First-principles data

Crystal  Symmetry  Case  Method  Result
BaAl2Se4  Cccm  gap: HSE06, wavelength: 589, thickness: 500  r2SCAN with independent particles and HSE06's gap, at long wavelengths  static refractive index in the independent-particle approximation 2.19; IPA birefringence Δn(0) in the static limit 0.070
orthorhombic ZrTa2C  Cmmm  -  DFT-r2SCAN  net spin moment 0.00 μB per atom
orthorhombic Ba3Pb2(BO3)3Br  C222_1  -  DD-r2SCANH with spin-orbit coupling  calculated electronic band gap 4.83 eV
four-layer Aurivillius SBTi  Cmc2_1  -  DFT-HSE06  calculated minimum direct energy gap 4.16 eV